Computed values

Crystal  Symmetry  Case  Theory  Remark  Result
Si3N4 (amorphous, 4.3 NH2 + 4.3 NH per nm²)  -  C atom (bonded to 2 H and 2 C; one of 2 alike) of intact adsorbed BuNH2, adsorbed at an areal density of 0.86/nm²  r2SCAN ΔSCF on r2SCAN+rVV10 geometries  its lab check passed, but had no case like this; one small patch, and a learned potential made the glass; the surface is metastable, as it has a lower form; a bond of the surface opens  core-level C 1s binding energy (from the vacuum level of the adsorbate-free surface, calibrated to one measured line) 290.07 eV
gas-phase dissociation WO2Et2⁺ (rearranged) → WO2Et + C2H5⁺  -  -  ωB97M-V//ωB97X-D3(BJ)  not checked against measurements  dissociation energy at 0 K 1.69 eV
gas-phase reaction MoCpMe(CO)3 + SiH4 → MoCpH(CO)3 + SiH3Me  -  -  ωB97M-V//PBE0-D3(BJ)  not checked against measurements  reaction enthalpy at 298 K -78.2 kJ/mol; Gibbs energy of reaction at 298 K and 1 bar -87 kJ/mol; Gibbs energy of reaction at 500 K and 1 bar -93 kJ/mol; Gibbs energy of reaction at 700 K and 1 bar -99 kJ/mol
(2×2)-O_fcc/Ir(111) at θ_O = 0.25  -  N atom (in N2; bonded to N, and to Ir of the surface) of reacted N2O (split into N2 (on Ir) and O (on Ir)), adsorbed at an areal density of 0.98/nm²  r2SCAN on r2SCAN+rVV10 geometries  other products may be lower  Bader charge of N (ground state) -0.50 e; Bader charge of N (with the core hole, counting its charge) -0.78 e; adsorbate's gain of Bader electrons with the core hole (which overstates the charge transfer) 0.92
silicon carbide  F-43m, #216  Ga on Si's site at the intrinsic stacking fault on (111), q = -1  r2SCAN (VASP)  not checked against measurements; uncertain by about 0.01 eV from the potential step across the fault  segregation energy (on the site nearest the fault plane, negative if bound, from the side of the polar fault on which the guest's energy is lower) 0.078 eV; segregation energy (on the lowest site near the fault, negative if bound, from the side of the polar fault on which the guest's energy is lower) -0.028 eV
reaction of the F⁻ anion with Si(OSiH3)(OH)F–OSiH3 (model compound for SiO2) that cleaves the Si–O linkage in water  -  3 extra explicit H2O, [etchant] = 1 M, associative pathway  ωB97M-V/SMD//B3LYP-D4  this method missed its lab check  gas-phase electronic part of the Gibbs energy barrier at 25 °C 47.4 kJ/mol; continuum solvation part of the Gibbs energy barrier at 25 °C 22.2 kJ/mol; zero-point part of the Gibbs energy barrier at 25 °C -4.5 kJ/mol; thermal enthalpy part of the Gibbs energy barrier at 25 °C -2.9 kJ/mol; entropic (-TΔS) part of the Gibbs energy barrier at 25 °C 7.3 kJ/mol
Pt(MeCp)(CH3)2 adsorbed on Pt(111)  -  -  optB88-vdW//rev-vdW-DF2  the same calculation in rev-vdW-DF2 missed its lab check  formation energy (against Pt(s), CH4(g) and H2(g)) 6.05 eV
aminated (001) surface of monoclinic HfO2 with bridging NH2 and OH densities of 3.8 and 3.8 nm⁻², respectively  -  reaction O-H* + SiMe3(NMe2) → O-SiMe3* + HNMe2 (SiMe3(NMe2) = (dimethylamino)trimethylsilane), 1.06 nm² supercell  optB88-vdW//r2SCAN+rVV10  not checked against measurements; the slab has a lower form  reaction energy (from the separated reactants to the adsorbed products) -0.25 eV; reaction energy (from the separated reactants to the separated products) 0.19 eV; desorption energy of the gaseous product 0.44 eV
B19 AuCd  Pmma  (001) top surface, current in that plane and perpendicular to [010], single crystal with fully diffuse surfaces  r2SCAN + a Boltzmann size-effect model  not checked against measurements; its bulk resistivity comes from a calculation that missed its lab check  square-wire resistivity at 295 K (5 nm wide) 26.0 μΩ cm; square-wire resistivity at 295 K (10 nm wide) 16.1 μΩ cm; square-wire resistivity at 295 K (20 nm wide) 11.2 μΩ cm
an intermediate of the gas-phase ligand exchange AlCl3 + AlI3 → AlCl2I + AlClI2  -  singlet, with both the old and the new bonds  ωB97X-D3(BJ)  -  Al-Cl distance (bond that the reaction forms) 2.27 Å; Al-Cl Mayer bond order (bond that the reaction forms) 0.68
one Cr adatom on unsupported graphene with a four-atom hole (a C and its three first neighbours) whose 6 dangling bonds are each passivated by one H  -  -  HSE06+rVV10 on r2SCAN+rVV10 geometries  the same calculation in r2SCAN+rVV10 missed its lab check; a lower path may be missing; may not be converged  energy relative to the free atom (at the transition state for passing through) -0.90 eV; energy relative to an adatom on the pristine sheet (at the transition state for passing through) -0.65 eV
gas-phase reaction HF + Si(CH3)(OSiH3)3 → CH4 + SiF(OSiH3)3  -  second reactant: a molecular model of a methyl; surface modeled: a low-k organosilicate  transition-state theory with Eckart tunneling on ωB97M-V//ωB97X-D3(BJ)  not checked against measurements  log10 of the rate constant in cm³ molecule⁻¹ s⁻¹ (100 °C, high-pressure limit) -33.3; log10 of the rate constant in cm³ molecule⁻¹ s⁻¹ (200 °C, high-pressure limit) -29.2; log10 of the rate constant in cm³ molecule⁻¹ s⁻¹ (300 °C, high-pressure limit) -26.4; log10 of the rate constant in cm³ molecule⁻¹ s⁻¹ (400 °C, high-pressure limit) -24.4
melt-quenched amorphous InGaZnO4 (quench rate 270 K/ps)  -  Zn atom (bonded to 5 O; to 4 O without the defect; 2.60 Å from the defect) at interstitial H (charge -1; as a hydroxyl; nearest metals Ga at 2.5 Å, Zn at 2.6 Å, Ga at 2.6 Å, In at 2.8 Å and Ga at 3.0 Å)  LAK on r2SCAN geometries  such values missed their lab check; a learned potential made the glass; metals trap two of the electrons, and in HSE06 such forms are almost never as stable as charge +1; includes a lasting rearrangement of the glass  quadrupole coupling C_Q of ⁶⁷Zn -33.7 MHz
clean Si(001)-2x1, one P in the nearest non-bonded like site of the top layer  -  reaction PH3(g) → PH2* + H* (dissociative adsorption) at the two atoms of one dimer (bare Si and bare Si), 2.36 nm² surface cell  HSE06-D3(BJ)//r2SCAN+rVV10  not checked against measurements  reaction energy (from the separated reactants to the product) -2.48 eV
substitutional nitrogen impurity (N_O) in amorphous In-Ga-Zn-O of composition In:Ga:Zn = 3:1:1  -  O site with d(O–Ga) = 2.00 Å and d(O–In) = 2.19, 2.32, 2.34 Å in the defect-free cell, εF at CBM, μ = ½E(N2) and ½E(O2)  HSE06 (relaxed in HSE06)  a learned potential made the glass; not checked against measurements, and a related check on crystals missed; one site in one model  formation energy (charge +1) 5.71 eV; formation energy (charge 0) 5.02 eV; formation energy (charge -1) 4.09 eV
zinc-blende BP  F-43m  F on P's site, charge +1, 1 unpaired electron, F relaxed off the site, no free-carrier scattering  PBEsol (partly with r2SCAN force constants) + T-matrix and Boltzmann transport  the same calculation in r2SCAN missed its lab check on dopants that give free carriers; leaves out scattering by the defect's spin or reorientation; from a small supercell, whose images affect the defect strongly  lattice thermal conductivity at 300 K (1e17 defects/cm³) 490 W/(m K); lattice thermal conductivity at 300 K (1e18 defects/cm³) 454 W/(m K); lattice thermal conductivity at 300 K (1e19 defects/cm³) 312 W/(m K); lattice thermal conductivity at 300 K (1e20 defects/cm³) 128 W/(m K)
CH3* on N/Ti-terminated TiN(100)  -  -  r2SCAN+rVV10//rev-vdW-DF2  the same calculation in rev-vdW-DF2 missed its lab check  adsorption energy (negative if bound) -1.85 eV; formation energy (against CH4(g) and H2(g)) 0.49 eV
Bi2Pd3S2  C2/m, #12  crystal structure from r²SCAN, lattice constants ordered c < b < a  r2SCAN + Boltzmann transport with a constant mean free path  this method missed its lab check; the bands' parts of the mean Hall coefficient nearly cancel, so unequal scattering could change even its sign; so anisotropic that a polycrystal's value can lie far from the mean  ordinary weak-field Hall coefficient at 295 K (negative if electron-like) (averaged over directions) 1.36 ×10⁻¹⁰ m³/C
the gas-phase dissociative ionization e⁻ + TaCl4(NEtMe) → TaCl4⁺ + NEtMe + 2 e⁻  -  -  r2SCAN-D4//ωB97X-D3(BJ)  not checked against measurements  thermochemical threshold energy at 0 K 10.17 eV
zinc-blende boron arsenide  -  N(As), net charge -1 e, 1 unpaired e⁻, N relaxed away from the ideal site, free-carrier scattering not included  r2SCAN + T-matrix and Boltzmann transport  this method missed its lab check on dopants that give free carriers; leaves out scattering by the defect's spin or reorientation  lattice thermal conductivity at 300 K (1e17 defects/cm³) 1420 W/(m K); lattice thermal conductivity at 300 K (1e18 defects/cm³) 1200 W/(m K); lattice thermal conductivity at 300 K (1e19 defects/cm³) 528 W/(m K); lattice thermal conductivity at 300 K (1e20 defects/cm³) 142 W/(m K); lattice thermal conductivity at 300 K (1e21 defects/cm³) 48.3 W/(m K)
α-cristobalite SiO2(101) with 4.9 single silanols per nm²  -  reaction O-Hf(NEtMe)3* + MeNH2 → O-Hf(NHMe)(NEtMe)2* + HNEtMe (co-reactant's ligand exchange; following O-H* + Hf(NEtMe)4 → O-Hf(NEtMe)3* + HNEtMe; the grafted Hf is bonded to one O and one OH of the surface), 1.63 nm² cell  RPBE//r2SCAN+rVV10  not checked against measurements; other bonds change too  reaction energy (from the separated reactants to the separated products) -1.46 eV; reaction energy (from the separated reactants to the adsorbed products, before desorption) -0.22 eV
LaF3(0001) surface  -  reaction La* + F* + Hhfac(g) → La(hfac)* + HF(g) at a top La atom (originally bonded to 9 F), 1.33 nm² surface cell  ωB97M-V//r2SCAN+rVV10  not checked against measurements  reaction energy of the ligand's uptake -0.43 eV
aqueous cleavage of the Si-As bond of Si(OH)3-AsH2 (a cluster model of arsenic-doped silicon) by HF2⁻  -  3 extra explicit H2O, [etchant] = 1 M, associative pathway  LC-ωPBE-D3(BJ)/SMD//B3LYP-D4  this method missed its lab check  Gibbs energy barrier at 25 °C (largest rise from the reactants or any minimum reached first) 62.6 kJ/mol; log10 of the Eyring rate per bond in s⁻¹ (25 °C, 1 mol/L of etchant) 1.8
bare Cu(111)  -  reaction AcOH → OAc* + H* (by O-H scission; AcOH = acetic acid), 0.88 nm² cell  r2SCAN+rVV10  not checked against measurements  reaction energy (from the separated reactants to the adsorbed products) -1.16 eV
C interstitial near the SiO2/4H-SiC(1-100) interface  -  5.7 Å into the amorphous SiO2 from interface 1, bonded to 1 O + 1 Si at charge +2, bonded to 1 O + 2 Si at charge -2, Fermi level at the VBM of 4H-SiC, against graphite  HISS  one site in one model; not checked against measurements  formation energy (charge +1) 3.47 eV
the reaction CHCHCHCHCH* → CHCHCHCCH* + H* on Ni/Si-terminated NiSi(010) (axes b < a < c)  -  -  rev-vdW-DF2  -  C-H distance in the transition state (breaking bond) 1.92 Å; magnitude of the transition state's imaginary frequency (rigid slab) 563 cm-1; net Bader charge on the adsorbate in the transition state -2.13 e; zero-point correction to the forward barrier -0.19 eV
Ca2Ni3Ge2  Pmma  r2SCAN structure, axes b < c < a  HSE06 + Boltzmann transport with a constant relaxation time  the same calculation in r2SCAN missed its lab check on Hall coefficients for a constant mean free path; so anisotropic that a polycrystal's value can lie far from the mean  ordinary weak-field Hall coefficient at 295 K (negative if electron-like) (field along a) -3.95 ×10⁻¹⁰ m³/C; ordinary weak-field Hall coefficient at 295 K (negative if electron-like) (field along b) 1.90 ×10⁻¹⁰ m³/C; ordinary weak-field Hall coefficient at 295 K (negative if electron-like) (field along c) 4.85 ×10⁻¹⁰ m³/C; ordinary weak-field Hall coefficient at 295 K (negative if electron-like) (averaged over directions) 0.931 ×10⁻¹⁰ m³/C
gas-phase reaction GaH2(OMe) → GaH(OMe) + H  -  -  a collision-limit estimate on PBE0-D3(BJ)  not checked against measurements  log10 of an upper bound on the high-pressure rate constant in s⁻¹ (200 °C) -18.3; log10 of an upper bound on the high-pressure rate constant in s⁻¹ (300 °C) -12.2; log10 of an upper bound on the high-pressure rate constant in s⁻¹ (400 °C) -7.9
clean Ru(0001)  -  reaction Ru(tmm)(CO)3 → Ru(tmm)(CO)2* + CO* (Ru(tmm)(CO)3 = tricarbonyl(trimethylenemethane)ruthenium) at a full inhibitor layer of benzotriazole (bound by benzotriazole → C6H5N3*; 1.9 per nm²), less one molecule per cell,, 1.57 nm² supercell  r2SCAN+rVV10  -  reacting Ru-C distance at the transition state (shorter of two) 1.88 Å; reacting Ru-C distance at the transition state (longer of two) 2.87 Å; reacting Ru-Ru distance at the transition state 3.02 Å
Si DB with three Si nearest neighbours near the interface of Si(001)/SiO2/HfO2  -  0.6 Å into the Si from interface 4, the lower (001) face of Si against SiO2, total charge 0, reaction: Si• + H2O → Si-OH + H  RPBE  one path at one site in one model; the released atom ends up bonded, not free; not checked against measurements  energy of the initial state relative to the neutral dangling bond alone and H2O in the gas 0.56 eV; energy of the transition state relative to the neutral dangling bond alone and H2O in the gas 1.64 eV; energy of the final state relative to the neutral dangling bond alone and H2O in the gas 0.93 eV
gaseous Ru(C6H6)  -  -  ωB97X-V  -  dipole moment 0.64 D
In-Ga-Zn oxide (amorphous, 1:3:6 metal atomic ratio)  -  Zn atom (bonded to 4 O; 3.85 Å from the defect) at an O vacancy holding two H (charge 0; as two H on metals; the missing O was bonded to 1 In, 1 Ga and 1 Zn; nearest metals Ga at 2.2 Å, Zn at 2.2 Å, In at 2.3 Å, Zn at 3.3 Å and Zn at 3.5 Å)  r²SCAN  not checked against measurements; a learned potential made the glass; with the core hole its sign may differ  initial-state Zn 1s binding-energy shift (relative to its element's mean in the defect-free film) -0.08 eV; initial-state Zn 1s binding-energy shift (relative to the same atom without the defect) -0.11 eV